Simulation summary

1. zinc-blende GaAs (F-43m), O on As's site, charge 0, spin 1/2, about C3v symmetry, nucleus: Ga with 3 As at 2.46 Å, with the most spin: DD-PBE0 on HSE06 geometries (remark: this charge is never the stable one) atomic spin population (Voronoi partitioning) 0.334 electrons
2. diamond cubic Si (Fd-3m), C on Si's site next to interstitial H, in its lowest form at each charge: r²SCAN (remark: one charge would lose its carrier to a band) transition level ε(0/+) measured from the VBM -0.02 eV, d(E_T − E_V)/dp, +1/0 level -3 meV/GPa, ∂(E_CBM − ε(+1/0))/∂P -15 meV/GPa
3. polycrystalline C11b MoSi2 interconnect line with a 2 nm nonconducting liner, trench aspect ratio (depth:width) of 2, 295 K, walls fully diffuse, grain size = linewidth: LAK + a Boltzmann-Landauer line model (remark: not checked against measurements; some of the line model's inputs missed their lab checks; the grain boundaries' resistance may depend on the cell; the grain boundaries' resistance may not be converged) resistance per length, 10 nm wide trench 68600 Ω/μm, resistance per length, 15 nm wide trench 13500 Ω/μm, resistance per length, 20 nm wide trench 4790 Ω/μm, resistance per length, 50 nm wide trench 250 Ω/μm
4. gas-phase reaction cyclo[C(CH2CH3)CH2CH2CHCHCH] → cyclo[C(CH2CH3)CH2CHCHCHCH] + H: rev-vdW-DF2//PBE0-D3(BJ) (remark: not checked against measurements) heat of reaction, ΔH, at 298 K 302.3 kJ/mol
5. β-Si₃N₄, P_Si, charge -2, spin 1/2, about C1 symmetry, nucleus: Si with 4 N at 1.72 to 1.75 Å, 2.89 Å from the atom with the most spin, mean of 2 alike: HSE06 (remark: this charge is never the stable one; the isotropic part lacks core polarization) ²⁹Si HFC A_xx (principal value of smallest magnitude) -30.5 MHz, middle principal silicon-29 HFC value by magnitude -31.0 MHz, largest-magnitude principal value of the ²⁹Si hyperfine tensor -36.6 MHz
6. GaN(101̄0) with all Ga on-top sites singly occupied by NH₂ and all N on-top sites by H, band of the antisymmetric Ga-N stretch of NH bonded to three Ga (mixed with the skeletal bend at NH bonded to three Ga; skeletal bend at Ga bonded to four N; 11 modes per cell), in-plane cell area of 1.0 nm²: rev-vdW-DF2 average bond length for the stretching mode 1.954 Å
7. the gas-phase reaction InBr3(OH2) → InBr3 + H2O: a collision-limit estimate on ωB97M(2)//PBE0-D3(BJ) (remark: not checked against measurements) upper limit of log10 k∞ (k∞ in s⁻¹) at 200 °C 8.4, upper limit of log10 k∞ (k∞ in s⁻¹) at 300 °C 9.8, upper limit of log10 k∞ (k∞ in s⁻¹) at 400 °C 10.8
8. GaSb-I, Cᵢ: DD-RSH-CAM (remark: a lower state may be missing; a charge may not be stable; this method missed its lab check) highest stable charge state 1 e
9. wurtzite GaN with Zn on 16.7% of the cation sites and Sn on 16.7% of the cation sites, stress-free, one quasi-random Ga32Zn8Sn8N48 cell: r²SCAN+rVV10 average effective coordination number of Ga 3.9, average bond length of Ga 1.951 Å, average effective coordination number of Zn 3.9, average bond length of Zn 2.027 Å, average effective coordination number of Sn 4.0, average bond length of Sn 2.052 Å
10. Cu(111) (clean surface), trimethylaluminium adsorbed on a full inhibitor layer of butanethiol (bound by BuSH → C4H9S* + ½ H2; 6.1 per nm²), A = 1.48 nm² per cell: rev-vdW-DF2//r²SCAN+rVV10 (remark: not checked against measurements) adsorption energy of the intact molecule, negative when bound -0.31 eV
11. a-InGaZnO₄ at a low density of 5.53 g/cm³, O atom (bonded to 2 In and 1 Zn; 3.37 Å from the defect) at an O vacancy holding one H (charge -1; as H on metal; the missing O was bonded to 1 In, 1 Ga and 2 Zn; nearest metals Zn at 1.9 Å, Ga at 1.9 Å, In at 2.3 Å, Zn at 2.4 Å and Ga at 3.5 Å): r²SCAN (remark: such values missed their lab check; a learned potential made the glass; it may ionize in a larger cell; metals trap two of the electrons, and in HSE06 such forms are almost never as stable as charge +1) ¹⁷O quadrupolar coupling constant C_Q 5.07 MHz, asymmetry parameter of the nuclear quadrupole interaction 0.40
12. Al₃Sc (Pm3̄m, #221), Mo_Sc: RPBE (remark: not checked against measurements) formation energy relative to the most stable Mo site in the extreme Al-rich limit, where a native defect has zero formation energy 0.00 eV, formation energy relative to the most stable Mo site in the extreme Sc-rich limit, where a native defect has zero formation energy 1.57 eV, E_f − E_f,min for Mo sites at mid-range chemical potentials 0.09 eV
13. ilmenite-type CdHfO3, stress-free: HSE06 on r²SCAN+rVV10 geometries (remark: not checked against measurements; the ilmenite-type cell's phonons weren't tested) relative phase energy E − E(perovskite) 5.0 meV per formula unit
14. amorphous AlN, one Ar atom: r²SCAN on r²SCAN+rVV10 geometries (remark: not checked against measurements; a learned potential made the glass; in some cells counted from a lower form of the glass) insertion energy at the most favorable site (from the gas phase, negative when bound, median across 5 cells) 3.03 eV
15. Ta₂Si (I4/mcm, #140), O substituting for Si in an off-center position: r²SCAN + defect scattering theory (remark: not checked against measurements; spin-orbit coupling would change it) direction-averaged residual resistivity per atomic percent in the dilute limit 33.3 μΩ cm per at.%, dρ_0,a/dc (c → 0) 37.4 μΩ cm per at.%, out-of-plane (c-axis) residual resistivity per at.%, dilute limit 24.9 μΩ cm per at.%
16. gas-phase reaction Ge(CH2Ph)Cl3 → GeCl3 + CH2Ph: a collision-limit estimate on ωB97M(2)//PBE0-D3(BJ) (remark: not checked against measurements) upper limit of log10 k∞ (k∞ in s⁻¹) at 200 °C -12.3, upper limit of log10 k∞ (k∞ in s⁻¹) at 300 °C -6.6, upper limit of log10 k∞ (k∞ in s⁻¹) at 400 °C -2.6
17. amorphous SiBCN with 8 at.% H (Si₂₈B₂₄N₅₄C₈H₁₀ model), one H2O molecule, at the bottleneck of one simulation cell, in a ring of 4 Si, 5 B and 9 N atoms, centered 1.78 Å from the nearest atom of the unperturbed glass, shortest contact O–H 1.86 Å: r²SCAN+rVV10 (remark: the glass is a bond-switching model; for the intact gas, which may also react with the glass; a lower path may be missing) length of the jump through the saddle point 3.6 Å, maximum net displacement of a glass atom in the jump over the barrier 0.4 Å, activation energy for that single hop out of the shallower well (coarser computational settings) 0.50 eV, saddle-point energy of that single hop relative to its lower-energy endpoint (lower-precision settings) 0.57 eV
18. low quartz (SiO₂), Va_Si, total magnetization (μB): 0 for q = 0, 1 for q = -1, metastable minimum for q = 0: HISS (remark: may be a broken-symmetry spin state; one charge is never the lowest (negative U); such values missed their lab check) Franck–Condon relaxation energy in charge state 0 after a vertical transition from charge state -1 2.22 eV, Franck–Condon relaxation energy in charge state -1 after a vertical transition from charge state 0 1.72 eV
19. He–Cr pair (neutral atoms, isolated), lowest electronic state found, relative to the separated-atom limit: scalar-relativistic MP2 (remark: not checked against measurements) interaction energy at a separation of 0.07 Å 6129.5 eV, interaction energy at a separation of 0.1 Å 3633.9 eV, interaction energy at a separation of 0.125 Å 2567.1 eV, interaction energy at a separation of 0.15 Å 1909.2 eV, interaction energy at a separation of 0.2 Å 1154.6 eV, interaction energy at a separation of 0.25 Å 741.6 eV
20. breakdown of Al(CH₃)F₂ already adsorbed on tungsten (110) into AlF₂* and CH₃*: r²SCAN+rVV10//rev-vdW-DF2 (remark: the same calculation in rev-vdW-DF2 missed its lab check; no saddle, as the path falls straight to the products; the top lies below the separated reactants or products) forward barrier on the proposed reaction coordinate, measured from the adsorbed reactant -0.08 eV, barrier along the proposed path, relative to the gas-phase reactant -2.32 eV
21. gaseous InF2, name: indium difluoride: ωB97M-V//ωB97X-D3(BJ) In 5s AO contribution to the ionized MO (vertical ionization) 56 %, F 2p AO contribution to the ionized MO (vertical ionization) 25 %, In 5p AO contribution to the ionized MO (vertical ionization) 13 %, share of the vertical-ionization hole orbital not accounted for by the isolated atoms' occupied shells 5 %, rms radius of the orbital vacated by ionization without geometry relaxation 1.7 Å
22. reaction SiH2I* → SiHI* + H* on Si-terminated ZrSi2(021) (axes c < a < b): RPBE//rev-vdW-DF2 (remark: not checked against measurements) reaction energy with each species adsorbed separately -0.34 eV
23. monoclinic HfO₂ (P2₁/c, #14), Nᵢ, spin-polarized, total moment 1 μB at charge state 0 and 0 μB at charge state -1: HSE06 (remark: the host also self-traps holes; such energies were too low in their lab check) vertical transition energy for radiative hole capture, initial charge state -1 1.03 eV, Franck-Condon photoionization energy for hole release from charge 0 4.35 eV
24. anatase TiO2 with 2 Y for Ti and 2 F for O in 8 formula units, lowest arrangement found, stress-free, space group P-1: r²SCAN+rVV10 (remark: not checked against measurements; the anatase cell is partly reconstructed) normalised weight w_O at the valence band edge 0.97, proportion of the conduction band edge derived from titanium states 0.98
25. Ti₂CN (I4₁/amd, #141), Si diffusion by exchange with a vacancy, ordered alloy, substitutional on the Ti site, paired with a Ti vacancy: RPBE on r²SCAN geometries (remark: not checked against measurements) vacancy–solute binding energy, positive for attraction 0.33 eV
26. Ru(0001) (clean surface), reaction [C5H14NSi]* + HfCl4 → Cl* + [C5H14NSi]HfCl3* at a full inhibitor layer of (dimethylamino)trimethylsilane (bound by SiMe3(NMe2) → SiC5H14N* + ½ H2; 1.9 per nm²), A = 1.57 nm² per cell: r²SCAN+rVV10 (remark: not checked against measurements) apparent activation energy relative to the separated reactants 0.63 eV, activation energy E_a referenced to the adsorbed state 1.07 eV, final-state energy with products adsorbed, relative to reactants at infinite separation 0.03 eV
27. clean Si(001)-2×1, with one Sn atom just under the site, reaction PH3(g) → PH2* + H* (dissociative adsorption) at the two atoms of one dimer (bare Si and bare Si), 2.36 nm² cell: HSE06-D3(BJ)//r²SCAN+rVV10 (remark: r2SCAN+rVV10 missed its lab check on barriers) TS energy vs. separated reactants -0.58 eV, reverse barrier height E_b,rev 1.78 eV
28. gas-phase reaction BMe3(SMe2) → BMe3 + Me2S: PBE0-D3(BJ) (remark: this method missed its lab check) bond dissociation enthalpy at 298 K 40.1 kJ/mol, ΔS(298 K, 1 bar) for the reaction 180 J/(mol K)
29. the reaction MoO(NH3)Cl4* → MoO(HCl)(NH2)Cl3* on Mo/N-terminated β-Mo2N(001): r²SCAN+rVV10//rev-vdW-DF2 (remark: the same calculation in rev-vdW-DF2 missed its lab check; the top lies below the separated reactants or products) barrier height from the adsorbed reactant to the transition state 1.68 eV
30. ordered In0.125Al0.875N (No. 8), Er substitutional on In, chemically ordered alloy, elemental reservoirs (Δμ_i = 0 for all species): HSE06 (remark: the guest's 4f shell is frozen; not checked against measurements) formation energy with the Fermi level at midgap -2.20 eV, ground-state defect charge for E_F − E_V = E_g/2 0.00 e, formation energy E_f of the defect with charge +1 for a Fermi level at the top of the valence band -2.44 eV, formation energy E_f of the defect with charge 0 for a Fermi level at the top of the valence band -2.20 eV
31. gaseous WI3, name: tungsten triiodide: binary-encounter-Bethe (BEB) theory on Hartree-Fock orbitals with an ωB97M-V threshold (remark: not checked against measurements; Hartree-Fock's electronic state may differ from DFT's) maximum total EI cross section 20.0 Å², electron energy at the peak of the ionisation cross section 56 eV
32. reaction [SnCl₃(H₂O)₃]⁺ + Cl⁻ ⇌ [SnCl₄(H₂O)₂] + H₂O in aqueous solution: r²SCAN-D4/SMD//B3LYP-D4 with 12 explicit outer waters (remark: the same calculation in ωB97M-V/SMD missed its lab check; the method's mean absolute error on like measurements is 1.9 log units) log₁₀ K_bind (25 °C) -0.7